Computed values

tetragonal MnHg2S3 (space group #119) by HSE06 => calculated largest gap near EF 1.413 eV, calculated energy gap between occupied and unoccupied states 1.413 eV, highest spin magnetic moment among all atomic sites 4.166 μ_B